Within DFT-PBEsol, Al surface vacancy on Al₈Mo₃(201) (C2/m, Al-terminated) (ideal cut, cell with β = 101°) (remark: not checked against measurements; its lowest form is 2 × Al vacancy plus Al adatom; another, rearranged cut of this plane is lower; this ideal face wouldn't be stable in equilibrium) is found to have an effective energy of formation at 300 °C with respect to the bulk stoichiometric crystal of -0.22 eV.

Within a collision-limit estimate on ωB97M-V//PBE0-D3(BJ), the gas-phase reaction Sc(iPr-amd)3 → Sc(iPr-amd)2 + iPr-amd (iPr-amd: N,N'-diisopropylacetamidinato) (remark: not checked against measurements) is found to have a log10 k_∞ (s⁻¹), upper bound, 200 °C of -30.5, a log10 k_∞ (s⁻¹), upper bound, 300 °C of -21.3 and a log10 k_∞ (s⁻¹), upper bound, 400 °C of -14.8.

An ordered monolayer of the thiol C4H10S (R-SH → RS* + H*, R = butyl, H* on a surface anion) on bare rutile TiO2(110) (coverage 2.61 molecules nm⁻², 1 per surface cell) was studied in rev-vdW-DF2 (remark: not checked against measurements; sensitive to the slab's thickness), where its reaction energy per molecule relative to the uncoated surface and gas-phase molecules (negative = favorable) equals -1.12 eV and its reaction energy per unit area relative to the uncoated surface and gas-phase molecules (negative = favorable) equals -2.9 eV/nm².

A surface Si atom (bonded to 4 Ni and Si, and to O of the adsorbate; level with the adsorbate-free surface's top heavy atom) beside reacted MoOCl4 (split into Cl3MoO (on Ni and Si) and Cl (on Si)) on bare (010) surface of NiSi (space group Pnma, b < a and b < c) (at a coverage of 0.89/nm²) was studied in r2SCAN ΔSCF on r2SCAN+rVV10 geometries (remark: its lab check passed, but had no case like this; the thin slab distorts; the surface is metastable, as it has a lower form; other products may be lower), where its Si 2p3/2 core-level binding energy (CLBE, Fermi-level reference, aligned to one measured peak) equals 99.81 eV, its Si 2p3/2 CLS relative to the substrate component equals 0.24 eV, its initial-state component of the Si 2p3/2 binding energy shift with respect to the substrate line equals 0.03 eV and its screening component of the substrate-referenced silicon 2p3/2 binding-energy shift equals 0.21 eV.

Within ωB97M-V//ωB97X-D3(BJ), gas-phase negative ion formation via e⁻ + SOF₃ → SOF₂ + F⁻ (remark: not checked against measurements) is found to have a minimum energy thermochemically required for the reaction at 0 K of -2.41 eV.

Within PBE0-D3(BJ)//ωB97X-D3(BJ), the gas-phase reaction Ru(tmm)(CO)2 + Si(CH3)(OSiH3)3 → Ru(Si(OSiH3)3)(CH3)(tmm)(CO)2 (second reactant: a molecular model of a methyl; surface modeled: a low-k organosilicate; tmm: trimethylenemethane) (remark: not checked against measurements; the pair has a much lower bound form, so the molecule may stay on the site instead) is found to have a Δ_rH(298 K) of -14.5 kJ/mol.

a neutral Cu atom interacting with a neutral Ba atom in vacuum (most stable electronic state found, E = 0 for the dissociated atoms) was studied in scalar-relativistic ωB97M-V (remark: not checked against measurements), where its interaction energy at a separation of 0.7 Å equals 739.6 eV, its interaction energy at a separation of 0.8 Å equals 440.8 eV, its interaction energy at a separation of 0.9 Å equals 263.5 eV, its interaction energy at a separation of 1 Å equals 160.5 eV, its interaction energy at a separation of 1.1 Å equals 100.5 eV and its interaction energy at a separation of 1.2 Å equals 64.36 eV.

Within RPBE ΔSCF on r2SCAN+rVV10 geometries, a surface Ru atom (bonded to O and 9 Ru, and to C of the adsorbate; 1.1 Å below the adsorbate-free surface's top heavy atom; one of 2 alike) beside intact adsorbed CH3 on Ru(0001)-(2×2) with 0.25 ML of O in hcp sites (at a coverage of 0.99/nm²) is found to have a Ru 3d5/2 core-level binding energy (CLBE, Fermi-level reference, aligned to one measured peak) of 280.13 eV and a Ru 3d5/2 CLS relative to the substrate component of 0.13 eV.